Calculated properties

formula, symmetry, system, functional, remark, E_form [eV]
sodium gallium arsenide (NaGaAs), C2/m, "neutral Va_Na defect, 36 atoms per supercell, pure elements as reference", DFT (PBEsol), -, 1.29
calcium platinum aluminum germanide (Ca2Pt3AlGe4), P-4m2, "neutral H_i defect, 30 atoms per supercell, pure elements as reference", MS1, doubtful: it includes the strain energy of another functional's geometry, 0.52
Nb12Pd3In intermetallic, Pmmm, "neutral Va_Pd defect (site 1 of 2), 32 atoms per supercell, pure elements as reference", PET-OMAD-S (machine-learned potential), -, 3.48
Ga3AlNAs3, Pmm2, "neutral Ga_Al defect, 32 atoms per supercell, pure elements as reference", mBEEF, doubtful: it includes the strain energy of another functional's geometry, 1.04